According to r2SCAN+rVV10, rock salt-type GaN:Sc (12.5% of cations) (zero pressure, one Ga42Sc6N48 SQS) has an effective coordination number of Ga of 6.0, a mean bond length of Ga of 2.114 Å, an effective coordination number of Sc of 6.0, a mean bond length of Sc of 2.187 Å, an effective coordination number of N of 5.9 and a mean bond length of N of 2.122 Å.

According to r2SCAN+rVV10, zincblende Ga0.75Sc0.25N with 25% Al cation substitution (zero pressure, one Ga24Sc12Al12N48 SQS) has an effective coordination number of Ga of 4.0, a mean bond length of Ga of 1.959 Å, an effective coordination number of Sc of 4.0, a mean bond length of Sc of 2.069 Å, an effective coordination number of Al of 4.0 and a mean bond length of Al of 1.903 Å.

According to r2SCAN+rVV10, layered hexagonal phase of GaN containing zinc at 4.17% and titanium at 4.17% of the cation sites, constrained to stay flat (zero pressure, one Ga44Zn2Ti2N48 SQS) has an effective coordination number of Ga of 3.5, a mean bond length of Ga of 1.939 Å, an effective coordination number of Zn of 3.4, a mean bond length of Zn of 1.990 Å, an effective coordination number of Ti of 4.0 and a mean bond length of Ti of 1.957 Å.

According to r2SCAN+rVV10, GaN (wurtzite), Dy content 4.17% of cation sites (zero pressure, one Ga46Dy2N48 SQS) has an effective coordination number of Ga of 4.0, a mean bond length of Ga of 1.948 Å, an effective coordination number of Dy of 4.0, a mean bond length of Dy of 2.195 Å, an effective coordination number of N of 3.9 and a mean bond length of N of 1.952 Å.